First-principles data

With the RPA on formation and cohesion (on PBEsol's orbitals), we obtain for RhPdAs (space group Pnma, No. 62) a cohesive energy by the RPA of 4.41 eV per atom.